First-principles data

TaAl2 in Pnma was studied in AM05 (remark: doubtful: it includes the strain energy of another functional's geometry), where its relative energy E_rel (reference: P6422 structure) equals -219.0 meV per atom.